compound	symmetry	system	method	remark	axial hyperfine parameter b of ⁹¹Zr (defined by A∥ = a + 2b) [MHz]
HfZrO4	Pc, no. 7	F_O-N_O, polar orthorhombic phase, Hf and Zr in alternate (001) planes, charge +1, spin 1/2, on the O site with 1 Hf and 2 Zr at a mean 2.11 Å and the O site with 2 Hf and 1 Zr at a mean 2.11 Å, about C1 symmetry, nucleus: Zr with 6 O at 2.03 to 2.30 Å and 1 N at 2.22 Å, 2.22 Å from the atom with the most spin	r2SCAN on HSE06 geometries	this charge is never the stable one; the isotropic part lacks core polarization; in a test radical the isotropic part was over 25% off the all-electron value	-0.62
monoclinic ZrO2	P21/c	Cl on O's site next to Ga on Zr's site, charge +1, spin 1/2, on the O site with 3 Zr at a mean 2.09 Å, about C1 symmetry, nucleus: Zr with 7 O at 2.05 to 2.30 Å, 2.05 Å from the atom with the most spin	DFT-HSE06	this charge is never the stable one; the isotropic part lacks core polarization	-0.67